DFT results

r2SCAN+rVV10 with HSE06 band edges predicts that Ir(001) on a ZnTiO3(10−14) substrate has an n-type Schottky barrier of 1.95 eV. r2SCAN+rVV10 with HSE06 band edges predicts that I4/mcm Zr2Ni(110) on R-3 CaPtF6(01-12) (remark: this method failed a lab check: a barrier's change between two metals on one substrate) has an n-type Schottky barrier of 1.14 eV and a p-type Schottky barrier of 3.51 eV.